First-principles data

A neutral B self-interstitial in WTiB2 (Pmc2_1) (32 atoms per supercell) was studied in r2SCAN, where its DOS near EF (about ±0.4 eV) equals 0.216 states/eV per atom.

Neutral antisite In on the Pd sublattice in InPd3 (P6_3/mmc) (24 atoms per supercell) was studied in rev-vdW-DF2, where its DOS near EF (about ±0.4 eV) equals 0.489 states/eV per atom.